Calculated properties

compound & space group & system & method & remark & surface formation energy [J/m2] \\
\hline
Mn₂RhO₆ & P4₂/mnm & (210) slab & r2SCAN & may be polar & 1.6 \\
LiCrO₃ & R3c & (21-31) slab & r2SCAN & - & 0.2 \\
BiAl₃Te₃ & Cm & (021) slab & r2SCAN+rVV10 & may be polar & 0.6 \\
BaMgZnP₂ & Pnma & (102) slab & r2SCAN & - & 0.8 \\